{"formula": "BaSr₂Ti₃O₉", "sg": "P3̄m1", "xc": "mBJ", "average electron effective mass [mₑ]": 0.80}
{"formula": "Cu₂Al", "sg": "C2/c", "xc": "LDA", "density of states within about 0.2 eV of the Fermi energy [states/eV per atom]": 0.292}
{"formula": "Hf₃Ru₄Zn", "sg": "R3̄m", "case": "(0001) in-plane biaxial strain of +2%", "xc": "SevenNet-0 (machine-learned potential)", "E(ε) − E(0) [meV per atom]": 7.189, "average in-plane stress (tensile positive) [GPa]": 3.685}
{"formula": "B5PAs2Sb2", "sg": "I-4m2", "xc": "r2SCAN", "unit cell dimension a [Å]": 3.474, "c [Å]": 24.76, "mass per unit volume [g cm⁻³]": 5.316, "mean nearest-neighbour distance [Å]": 2.102}